Calculated properties

compound & symmetry & case & functional & remark & result \\
\hline
fluorite-type CaF2 & - & diffusion of interstitial N, 1- charge state, unpaired electrons: 2 & DFT (r2SCAN) & - & 3D migration energy barrier Em 0.60 eV \\
Cu2(PO4)F & #15 & F diffusion via vacancies, ion charge: -1, path: the easiest & r2SCAN on a learned potential's paths & - & diffusion barrier 0.05 eV \\
SiO2 & - & C migration by the vacancy mechanism, α-quartz, on O's site, paired with a vacancy of O, charge 0, unpaired electrons: 2 & hybrid DFT (HSE06) & The r2SCAN search in the smaller supercell gave a path whose top lies 0.2 eV above this path's highest saddle in that same cell; this method missed its lab check & energy barrier for migration in three dimensions 4.55 eV \\
SiGe & - & Ag migration by the interstitial mechanism, ordered zinc-blende, charge +1 & RPA+ on r2SCAN's orbitals & - & energy barrier for migration in three dimensions 0.40 eV \\
zinc blende ZnSe & - & diffusion of interstitial Mn, 2+ charge state, unpaired electrons: 5 & DFT (r2SCAN) & this method missed its lab check & energy barrier for migration in three dimensions 0.69 eV \\
zinc blende GaAs & - & diffusion of interstitial Cl, 1- charge state & RPA+ on r2SCAN's orbitals & not checked against measurements & energy barrier for migration in three dimensions 0.82 eV \\
L12 Fe3Pt & #221 & Fe diffusion via vacancies, path: the easiest & r2SCAN on a learned potential's paths & - & diffusion barrier 0.50 eV \\
β-FeB & Pnma & B migration by the vacancy mechanism, path: the easiest & r2SCAN on a learned potential's paths & - & diffusion barrier 0.73 eV \\
hexagonal La2O3 & - & diffusion of interstitial Au, 1- charge state & hybrid DFT (HSE06) & In r2SCAN a form with the displaced host atom further from the guest, or the host further rearranged, lies up to 0.2 eV below the lowest compact form; this method missed its lab check & hopping barrier within the (0 0 1) plane 0.91 eV \\
rutile TiO2 & - & diffusion of interstitial Fe, 3+ charge state, unpaired electrons: 3 & CCSD(T) embedded in RPA+ & The test that the top is a first-order saddle didn't settle; If the spin changes on the way, to 5 unpaired electrons, the barrier in r2SCAN could be as low as 0.20 eV; In HSE06 the form with 5 unpaired electrons is 0.30 eV lower, and its own barrier is 0.24 eV; this method missed its lab check & migration barrier along [0 0 1] 0.70 eV \\
Si & Fd-3m & Na migration by the interstitial mechanism, diamond-cubic, charge +1 & DFT (r2SCAN) & - & 3D migration energy barrier Em 1.20 eV \\
diamond-cubic C & - & diffusion of interstitial Cr, neutral charge state & hybrid DFT (HSE06) & At the highest saddle the closed shell isn't the lowest electronic state & 3D migration energy barrier Em 2.75 eV \\
ZrSiO4 & I41/amd & Mn migration by the interstitial mechanism, zircon-type, charge 0, unpaired electrons: 3 & DFT (r2SCAN) & - & migration barrier along [0 0 1] 0.09 eV; upper bound on the 3D migration barrier 2.97 eV \\
θ-Al2O3 & - & diffusion of the C_O-V_O complex, 2- charge state & RPA+ on r2SCAN's orbitals & At the highest saddle the closed shell isn't the lowest electronic state; this method missed its lab check & migration barrier along [0 1 0] 4.02 eV \\
rock salt MgO & - & diffusion of interstitial K, 1+ charge state & RPA+ on r2SCAN's orbitals & The lowest form's or the saddle's largest moves, in the smaller cell and then in HSE06, add up to over 0.8 Å, so HSE06's value is less sure; this method missed its lab check & energy barrier for migration in three dimensions 1.41 eV \\
Zn4TeSe3 & #160 & Zn diffusion via vacancies, ion charge: 2, path: the easiest & r2SCAN+rVV10 on a learned potential's paths & - & diffusion barrier 1.25 eV \\